Calculated properties

Formula & Symmetry & System & Method & Remark & Result \\
\hline
Sc/Ta-codoped ZrO2 in the antipolar Pbca phase, 12.5 cation% Sc and 12.5 cation% Ta & - & unstressed, disorder represented by a single Zr24Sc4Ta4O64 quasirandom cell & r²SCAN+rVV10 & - & effective number of nearest neighbors of Sc 6.7; average bond length of Sc 2.162 Å; effective number of nearest neighbors of Zr 6.8; average bond length of Zr 2.144 Å; effective number of nearest neighbors of Ta 6.7; average bond length of Ta 2.048 Å \\
Si(001)-(2×1) with spectator H adatoms and a single P atom buried directly below the reaction site & - & reaction SiH2Cl2(g) → SiH2Cl* + Cl* (dissociative adsorption) at the two atoms of one dimer (bare Si and bare Si), 2.36 nm² supercell & transition-state theory on r²SCAN+rVV10 & this method missed its lab check on barriers; a lower path may exist & log₁₀ of the first-order rate constant for reaction from the adsorbed state, in s⁻¹, at 800 °C 10.8 \\
Mo (110), bare & - & reaction Si(OH)(OtBu)3 → Si(OH)(OtBu)2* + OtBu* (Si(OH)(OtBu)3 = tris(tert-butoxy)(hydroxy)silane), surface cell area 1.12 nm² & r²SCAN+rVV10 & crowded by its periodic images & dTS(Si–O) of the bond cleaved in the reaction 2.05 Å; TS imaginary frequency (lower bound) 137 cm⁻¹; ΔZPE‡ relative to the separated reactants -0.14 eV \\
Ru(0001) surface with a 1/4 ML p(2×2) oxygen adlayer in hcp hollow sites & - & C atom (in C3H9Si; bonded to 3 H and Si; one of 3 alike) of reacted SiMe3Cl (split into C3H9Si (on O) and Cl (on Ru)), surface coverage 0.99 nm⁻² & r²SCAN ΔSCF on r²SCAN+rVV10 geometries & its lab check passed, but had no case like this; other products may be lower & C 1s core-level binding energy relative to EF (calibrated against one experimental peak) 283.82 eV \\
am-InGaZnO4 & - & O atom (neighbours Ga at 1.91 Å (which has 4 O), Ga at 1.94 Å (4 O), In at 2.20 Å (5 O), Zn at 2.24 Å (4 O); 3.59 Å from the defect) at an O vacancy (charge 0; the missing O was bonded to 1 In, 1 Ga and 2 Zn; nearest metals Ga at 1.7 Å, Zn at 1.8 Å, Zn at 2.3 Å, In at 2.4 Å and Zn at 3.2 Å) & r²SCAN with half a core hole & such values missed their lab check; a learned potential made the glass & defect-induced shift of the same atom's O K-edge onset 0.34 eV; shift in the center of gravity of the O K-edge absorption relative to the same atom without the defect -0.13 eV \\
amorphous mixed oxide of indium, gallium and zinc in the atomic proportions 2:2:1 & - & O atom (bonded to 3 In and 1 Ga at 2.04 to 2.36 Å), quenched structure 6, no defects & LAK on r²SCAN geometries & such values missed their lab check; a learned potential made the glass & ¹⁷O QCC (C_Q) 2.73 MHz \\
process e⁻ + Ti(CF3)Cl3 → TiCl3 + CF3⁻ (dissociative attachment, gas phase) & - & - & r²SCAN-D4//ωB97X-D3(BJ) & not checked against measurements & thermochemical threshold at 0 K 0.61 eV \\
two-atom system of uncharged Al and Pt in free space & - & most stable electronic state found & scalar-relativistic r²SCAN & - & energy of the next electron configuration found above the lowest at 0.25 Å separation 0.29 eV; energy of the next electron configuration found above the lowest at 0.35 Å separation 0.78 eV; energy of the next electron configuration found above the lowest at 0.4 Å separation 0.92 eV; energy of the next electron configuration found above the lowest at 0.45 Å separation 0.61 eV; energy of the next electron configuration found above the lowest at 0.5 Å separation 0.27 eV; energy of the next electron configuration found above the lowest at 0.7 Å separation 0.91 eV \\
the gas-phase dissociative electron attachment e⁻ + WOCl4(OH2) → WOCl4⁻ + H2O & - & - & PBE0-D3(BJ)//ωB97X-D3(BJ) & not checked against measurements & thermochemical threshold at 0 K -3.00 eV \\
reaction cyclo[CH(SiH2)CHCHCHCH]* → cyclo[CH(SiH)CHCHCHCH]* + H* on Si-terminated ZrSi2(021) (axes c < a < b) & - & - & r²SCAN+rVV10//rev-vdW-DF2 & not checked against measurements & energy of reaction with all species adsorbed separately -0.35 eV \\
amorphous mixed oxide of indium, gallium and zinc in the atomic proportions 2:3:1 & - & O atom (neighbours Ga at 1.88 Å (which has 4 O), In at 2.08 Å (6 O), In at 2.16 Å (5 O); 3.24 Å from the defect) at an O vacancy holding two H (charge +1; as H2; the missing O was bonded to 1 In, 2 Ga and 1 Zn; nearest metals Ga at 2.1 Å, Ga at 2.3 Å, In at 2.4 Å, Zn at 2.8 Å and Ga at 3.4 Å) & LAK on r²SCAN geometries & a learned potential made the glass; this form is never the stable one in HSE06 & s-channel spin population in the atom's projector augmented-wave sphere 0.011 electrons; p contribution to the atom's net spin in its projector augmented-wave (PAW) sphere 0.044 electrons \\
β-Ga2O3 & C2/m, monoclinic & In_Ga-V_Ga complex, minimum-energy configuration at every charge state & r2SCAN meta-GGA & the supercell may bias an open shell's anisotropy; not checked against measurements & biaxial strain coefficient of the formation energy ((001) plane, tensile strain positive) in charge state -1, Fermi energy at the valence-band maximum -10 meV/%; linear coefficient of E_f(ε) for uniaxial stress in the [100] direction, ε > 0 in tension, charge state -1, εF at the VBM -35 meV/% \\
wurtzite AlN with 8.33% Ca and 8.33% Zr on the cation sublattice & - & (0001)-oriented film at +1% biaxial strain, single Al40Ca4Zr4N48 special quasirandom structure & r²SCAN+rVV10 & this method missed its lab check & optical dielectric constant normal to the c-axis 4.70; electronic dielectric constant along [0001] 4.91 \\
Si–Si bond oxidation in SiH2(SiH3)-SiH3 (Si cluster model) by aqueous ClO⁻ & - & 3 more waters included explicitly, 1 mol dm⁻³ etchant, oxidation proceeds stepwise & ωB97M-V/SMD//B3LYP-D4 & this method missed its lab check; the change with temperature is unreliable & Gibbs energy of activation at 80 °C taken as the largest increase from the reactants or any preceding minimum 69.8 kJ/mol; log10 of the pseudo-first-order Eyring rate constant per bond in s⁻¹ at 80 °C and 1 mol/L etchant 2.5 \\
[Ca(C4H4O6)(H2O)5]⁰(aq) & - & dodecahedral, singlet, ligand bound by 2 alcohol OH and 1 carboxyl O, protonated at coordinated alcohol O ×2; ligand, in any protonation state: L-tartrate & B3LYP-D4/C-PCM with 12 explicit outer waters & - & mean bond length from Ca to the ligand's alcohol OH 2.500 Å; mean coordination bond length ⟨Ca–O(carboxyl)⟩ 2.468 Å; average Ca–OH₂ bond length 2.486 Å; number of hydrogen bonds donated to outer-sphere water molecules 10; nHB accepted from outer-shell waters 8 \\
hexagonal GaN & - & B_Ga, chemical potentials referenced to the elemental phases & r²SCAN with HSE06 band edges & not checked against measurements & defect formation energy with EF halfway between the VBM and CBM 0.60 eV; most stable charge state with the Fermi level at midgap 0.00 e \\
HCOO/Ir(111) (methylcyclopentadienyl precoverage 1.9 nm⁻²) & - & supercell area of 1.61 nm² & rev-vdW-DF2 & - & closest O(ads)–Ir(surf) contact 2.14 Å; longest O-C bond length in the adsorbate 1.27 Å; C–H bond length in the adsorbate 1.11 Å \\
EtOH adsorbed on bare CoSi2(111), ending in a Si-Co-Si trilayer & - & intact molecule, surface coverage 0.91 nm^-2 & r²SCAN+rVV10 & - & net QTAIM charge of the adsorbate -0.06 e; Δφ upon adsorption -1.24 eV \\
HfCl2(a) → HfCl(a) + Cl(a) on HfN(100)-Hf/N & - & - & harmonic transition-state theory on RPBE//rev-vdW-DF2 & - & log10(k1/s⁻¹), forward step, T = 200 °C -0.5; log10(k1/s⁻¹), forward step, T = 300 °C 1.9; log10(k1/s⁻¹), forward step, T = 400 °C 3.5 \\
the reaction CH3Cl* → CH3* + Cl* on N/Ti-terminated TiN(100) & - & - & RPBE//rev-vdW-DF2 & a structure isn't fully relaxed & TS energy vs. gas-phase reactant 0.53 eV \\
Co-for-Ir substitution at the Σ5 (310)[001] symmetric tilt grain boundary in IrAl of CsCl type & - & on an Ir site at a distance of 1.3 Å from the grain boundary plane, 1 solute atom per 0.85 nm² of boundary & r2SCAN meta-GGA & not checked against measurements & bulk-to-segregation-site energy difference for the solute, substitutional in bulk IrAl as reference (negative = exothermic segregation) 0.36 eV \\
amorphous HfO2 with 6.7 OH per nm² & - & reaction O-H* + MoF6 → O-MoF5* + HF (with that O pulled off the surface), 1.19 nm² cell, gas at 10 Pa & transition-state theory on rev-vdW-DF2//r²SCAN+rVV10 & this method missed its lab check on sticking probabilities; a higher saddle may lie on the way; a lower path may exist; includes a rearrangement of the surface; one patch of a glass that a learned potential made; other bonds change too; with estimated vibrations & log10(r_net / s⁻¹) per site at 150 °C, competing reactions neglected 2.6; log10(r_net / s⁻¹) per site at 250 °C, competing reactions neglected 4.0; log10(r_net / s⁻¹) per site at 350 °C, competing reactions neglected 4.2; log10(r_net / s⁻¹) per site at 450 °C, competing reactions neglected 4.1 \\
electron-induced dipolar dissociation of gaseous IrH(PF3)2 into IrH(PF3)⁺ and PF3⁻ & - & - & r²SCAN-D4//ωB97X-D3(BJ) & not checked against measurements & thermochemical threshold at 0 K 10.27 eV \\
Ga-Zn-O in the amorphous phase (Ga:Zn at. ratio 1:5) & - & Zn atom (bonded to 4 O; 3.53 Å from the defect) at an O vacancy holding one H (charge +1; as H on metal; the missing O was bonded to 4 Zn; nearest metals Zn at 1.8 Å, Zn at 1.9 Å, Zn at 1.9 Å, Zn at 2.7 Å and Ga at 3.8 Å) & r2SCAN meta-GGA & such values missed their lab check; a learned potential made the glass & electric quadrupole interaction constant C_Q(⁶⁷Zn) -15.8 MHz; η (EFG) 0.83 \\